Compound  Space group  Method  Result
orthorhombic Al2As2Sn  #38  r2SCAN+rVV10  formation energy per atom -0.44 eV atom⁻¹
(110) orthorhombic MgSe2Zn surface  #33  r²SCAN  IP 6.44 eV